## the gas-phase dissociative electron attachment e⁻ + CoCl2Br → CoCl2 + Br⁻
ωB97M-V//ωB97X-D3(BJ) results
remark: not checked against measurements
0 K thermochemical limit for the reaction: -2.25 eV

## gas-phase dissociative ionization e⁻ + MoO(acac) → Mo(acac)⁺ + O + 2 e⁻, acac: acetylacetonato
ωB97M-V//ωB97X-D3(BJ) results
remark: not checked against measurements; a ground state's spin is unsure
0 K thermochemical limit for the reaction: 12.44 eV

## gas-phase dissociative ionization e⁻ + GaH3(NCMe) → GaH2(NCMe)⁺ + H + 2 e⁻, NCMe: acetonitrile
r2SCAN-D4//ωB97X-D3(BJ) results
remark: not checked against measurements
0 K thermochemical limit for the reaction: 8.81 eV

## gas-phase dissociative ionization e⁻ + HfCpCl → HfCl + Cp⁺ + 2 e⁻
ωB97M-V//ωB97X-D3(BJ) results
remark: not checked against measurements; a ground state's spin is unsure; spin-contaminated
0 K thermochemical limit for the reaction: 12.95 eV

## the gas-phase dissociative ionization e⁻ + IrCp(chd) → IrCp⁺ + chd + 2 e⁻, chd: 1,3-cyclohexadiene
ωB97M-V//ωB97X-D3(BJ) results
remark: not checked against measurements
0 K thermochemical limit for the reaction: 11.15 eV

## gas-phase dissociative ionization e⁻ + SiCl(OMe)3 → SiCl(OMe)2⁺ + OCH3 + 2 e⁻
B2GP-PLYP-D3(BJ)//ωB97X-D3(BJ) results
remark: not checked against measurements
0 K thermochemical limit for the reaction: 11.82 eV

## gas-phase dissociative electron attachment e⁻ + TeMe → Te⁻ + CH3
PBE0-D3(BJ)//ωB97X-D3(BJ) results
remark: not checked against measurements
0 K thermochemical limit for the reaction: 0.38 eV

## electron-impact fragmentation of OsF4 gas into the cation OsF3⁺ and the atomic anion F⁻
ωB97M-V//ωB97X-D3(BJ) results
remark: not checked against measurements; a ground state's spin is unsure
0 K thermochemical limit for the reaction: 10.60 eV

## electron-impact fragmentation of YI3 gas into the cation YI2⁺ and the atomic anion I⁻
ωB97M-V//ωB97X-D3(BJ) results
remark: not checked against measurements
0 K thermochemical limit for the reaction: 7.39 eV

## non-resonant production of the fragment ion pair Rh⁺ + NO⁻ by electron impact on gaseous Rh(NO)
PBE0-D3(BJ)//ωB97X-D3(BJ) results
remark: not checked against measurements; an atom's spin-orbit lowering may be too small
0 K thermochemical limit for the reaction: 9.75 eV

## gas-phase ion-pair formation e⁻ + Si(NHMe) → Si⁻ + NHMe⁺ (rearranged) + e⁻
PBE0-D3(BJ)//ωB97X-D3(BJ) results
remark: not checked against measurements
0 K thermochemical limit for the reaction: 8.76 eV

## gas-phase dissociative electron attachment e⁻ + ZrCpH3 → ZrCpH2⁻ + H
B2GP-PLYP-D3(BJ)//ωB97X-D3(BJ) results
remark: not checked against measurements
0 K thermochemical limit for the reaction: 2.44 eV

## F⁺ fragment ion production via e⁻ + MoF5(OH) → MoF4(OH) + F⁺ + 2e⁻ in the gas phase
CCSD(T)//ωB97X-D3(BJ) results
remark: not checked against measurements; some of this molecule's thresholds have a large triples correction
0 K thermochemical limit for the reaction: 20.80 eV

## reaction RuI2(CO)3(g) + e⁻ → RuI2(CO)2⁺(g) + CO(g) + 2e⁻
PBE0-D3(BJ)//ωB97X-D3(BJ) results
remark: not checked against measurements
0 K thermochemical limit for the reaction: 9.73 eV

## the gas-phase dissociative electron attachment e⁻ + InMe(CF3) → In(CF3)⁻ + CH3
CCSD(T)//ωB97X-D3(BJ) results
remark: not checked against measurements
0 K thermochemical limit for the reaction: 0.10 eV

## the gas-phase dissociative ionization e⁻ + Bi(NH2) → Bi⁺ + NH2 + 2 e⁻
CCSD(T)//ωB97X-D3(BJ) results
remark: not checked against measurements; an atom's spin-orbit lowering may be too small
0 K thermochemical limit for the reaction: 9.23 eV

## gas-phase dissociative ionization e⁻ + ZnHMe → ZnH + CH3⁺ + 2 e⁻
B2GP-PLYP-D3(BJ)//ωB97X-D3(BJ) results
remark: not checked against measurements
0 K thermochemical limit for the reaction: 12.84 eV

## the gas-phase ion-pair formation e⁻ + ZrCp2Cl → ZrCpCl⁺ + Cp⁻ + e⁻
PBE0-D3(BJ)//ωB97X-D3(BJ) results
remark: not checked against measurements
0 K thermochemical limit for the reaction: 8.99 eV

## the gas-phase ion-pair formation e⁻ + CoOCl → CoO⁺ + Cl⁻ + e⁻
B2GP-PLYP-D3(BJ)//ωB97X-D3(BJ) results
remark: not checked against measurements
0 K thermochemical limit for the reaction: 9.28 eV

## the gas-phase ion-pair formation e⁻ + HNiPr2 → (CH3)2CHNHCH(CH2)CH3⁺ (rearranged) + H⁻ + e⁻, parent molecule: diisopropylamine
PBE0-D3(BJ)//ωB97X-D3(BJ) results
remark: not checked against measurements
0 K thermochemical limit for the reaction: 7.87 eV

## gas-phase ion-pair formation e⁻ + TaCl4(acac) → TaCl4⁺ + acac⁻ + e⁻, acac: acetylacetonato
ωB97M-V//ωB97X-D3(BJ) results
remark: not checked against measurements
0 K thermochemical limit for the reaction: 8.79 eV

## the gas-phase dissociative ionization e⁻ + Ru(EtCp)(dmpd) → Ru(EtCp)⁺ + dmpd + 2 e⁻, dmpd: 2,4-dimethylpentadienyl
PBE0-D3(BJ)//ωB97X-D3(BJ) results
remark: not checked against measurements
0 K thermochemical limit for the reaction: 10.61 eV

## gas-phase dissociative ionization e⁻ + Ir(hfac)(CO) → Ir(CO) + hfac⁺ (rearranged) + 2 e⁻, hfac: hexafluoroacetylacetonato
r2SCAN-D4//ωB97X-D3(BJ) results
remark: not checked against measurements
0 K thermochemical limit for the reaction: 13.96 eV

## gas-phase dissociative ionization e⁻ + BMe3(NCMe) → BMe2(NCMe) + CH3⁺ + 2 e⁻, NCMe: acetonitrile
r2SCAN-D4//ωB97X-D3(BJ) results
remark: not checked against measurements
0 K thermochemical limit for the reaction: 12.40 eV

## the gas-phase dissociative electron attachment e⁻ + MePO3H2 → CH3PO2OH⁻ + H, parent molecule: methylphosphonic acid
PBE0-D3(BJ)//ωB97X-D3(BJ) results
remark: not checked against measurements
0 K thermochemical limit for the reaction: 0.88 eV

## gas-phase dissociative ionization e⁻ + SiCl3(dmp) → SiCl3 + dmp⁺ (rearranged) + 2 e⁻, dmp: 3-dimethylaminopropyl
r2SCAN-D4//ωB97X-D3(BJ) results
remark: not checked against measurements
0 K thermochemical limit for the reaction: 8.70 eV

## H⁺ fragment ion production via e⁻ + Mo(O)HCl → MoOCl + H⁺ + 2e⁻ in the gas phase
PBE0-D3(BJ)//ωB97X-D3(BJ) results
remark: not checked against measurements
0 K thermochemical limit for the reaction: 16.44 eV

## gas-phase dissociative ionization e⁻ + MoOCl(OEt) → MoOCl⁺ + OEt + 2 e⁻
PBE0-D3(BJ)//ωB97X-D3(BJ) results
remark: not checked against measurements; a structure keeps a stray imaginary mode
0 K thermochemical limit for the reaction: 12.29 eV

## the gas-phase dissociative electron attachment e⁻ + SnH3(OSiMe3) → SnH3 + OSiMe3⁻
r2SCAN-D4//ωB97X-D3(BJ) results
remark: not checked against measurements
0 K thermochemical limit for the reaction: 1.05 eV

## gas-phase dissociative electron attachment e⁻ + MgCl(NEt2) → Mg(NEt2)⁻ + Cl
B2GP-PLYP-D3(BJ)//ωB97X-D3(BJ) results
remark: not checked against measurements
0 K thermochemical limit for the reaction: 3.90 eV

## the gas-phase dissociative ionization e⁻ + MoF4Cl2 → MoF3Cl2 + F⁺ + 2 e⁻
PBE0-D3(BJ)//ωB97X-D3(BJ) results
remark: not checked against measurements
0 K thermochemical limit for the reaction: 20.56 eV

## gas-phase dissociative electron attachment e⁻ + GaMe3(NCMe) → GaMe3⁻ + MeCN, NCMe: acetonitrile
r2SCAN-D4//ωB97X-D3(BJ) results
remark: not checked against measurements
0 K thermochemical limit for the reaction: 0.51 eV